Computed values

Q: What does DFT (r2SCAN) give for the 36 Zn atoms in a-In–Ga–Zn–O with cation ratio In:Ga:Zn = 2:1:3 (defect-free, quenched sample 6) (remark: not checked against measurements; a learned potential made the glass)?
A: The site-averaged Zn 1s binding energy shift ΔE_B neglecting final-state effects for the 26 atoms with a first coordination shell of 4 O, relative to the overall Zn average is 0.07 eV and the site-averaged Zn 1s binding energy shift ΔE_B neglecting final-state effects for the 10 atoms with a first coordination shell of 5 O, relative to the overall Zn average is -0.19 eV.